DFT results

Calculations on amorphous Ge24Sb24Si21Te31 with r2SCAN with HSE06's shift (remark: a learned potential made the glass; this method failed a lab check: Tauc gap, between like materials) yield a calculated Tauc optical gap of 0.489 eV.
With r2SCAN with HSE06's shift, we obtain for melt-quenched amorphous Se-Sb-Ge-In (23 at.% Sb, 9 at.% Ge and 5 at.% In, balance Se) (remark: a learned potential made the glass; this method failed a lab check: Tauc gap, between like materials) a calculated Tauc optical gap of 1.557 eV.
With r2SCAN with HSE06's shift, we obtain for melt-quenched amorphous titanium lanthanum hafnium oxide (Ti<sub>0.48</sub>La<sub>0.35</sub>Hf<sub>0.17</sub>O<sub>1.825</sub>) (remark: a learned potential made the glass) a calculated Tauc optical gap of 4.394 eV and an index of refraction at 633 nm of 2.184.
Calculations on melt-quenched amorphous (Al<sub>0.76</sub>B<sub>0.24</sub>)<sub>2</sub>O<sub>3</sub> with r2SCAN with HSE06's shift (remark: a learned potential made the glass) yield a calculated Tauc optical gap of 5.940 eV and an index of refraction at 633 nm of 1.633.
With r2SCAN with HSE06's shift, we obtain for melt-quenched amorphous Te-Sb-Se (38 at.% Sb and 16 at.% Se, balance Te) (remark: a learned potential made the glass; this method failed a lab check: Tauc gap, between like materials) a calculated Tauc optical gap of 0.816 eV.
With r2SCAN with HSE06's shift, we obtain for melt-quenched amorphous hafnium aluminum titanium oxide (Hf<sub>0.67</sub>Al<sub>0.22</sub>Ti<sub>0.11</sub>O<sub>1.89</sub>) (remark: a learned potential made the glass) a calculated Tauc optical gap of 4.329 eV and an index of refraction at 633 nm of 2.057.
With r2SCAN with HSE06's shift, we obtain for melt-quenched amorphous (Hf<sub>0.46</sub>Zr<sub>0.35</sub>Si<sub>0.19</sub>)O<sub>2</sub> (remark: a learned potential made the glass) a calculated Tauc optical gap of 5.270 eV and an index of refraction at 633 nm of 2.034.
With r2SCAN with HSE06's shift, we obtain for melt-quenched amorphous tin gallium hafnium oxide (Sn<sub>0.51</sub>Ga<sub>0.3</sub>Hf<sub>0.19</sub>O<sub>1.85</sub>) (remark: a learned potential made the glass) a calculated Tauc optical gap of 3.023 eV and an index of refraction at 633 nm of 2.016.
Calculations on amorphous Si52Y40B8 oxynitride with 51% N with r2SCAN with HSE06's shift (remark: a learned potential made the glass) yield a calculated Tauc optical gap of 4.272 eV and an index of refraction at 633 nm of 1.990.
With r2SCAN with HSE06's shift, we obtain for melt-quenched amorphous Hf-La-O (cation ratio Hf:La = 81:19) (remark: a learned potential made the glass) a calculated Tauc optical gap of 5.551 eV and an index of refraction at 633 nm of 2.078.
Calculations on amorphous Al62Ta23Mg15 oxide with r2SCAN with HSE06's shift (remark: a learned potential made the glass) yield a calculated Tauc optical gap of 5.177 eV and an index of refraction at 633 nm of 1.817.
With r2SCAN with HSE06's shift, we obtain for melt-quenched amorphous Se-Ge-Te (37 at.% Ge and 14 at.% Te, balance Se) (remark: a learned potential made the glass; this method failed a lab check: Tauc gap, between like materials) a calculated Tauc optical gap of 0.999 eV.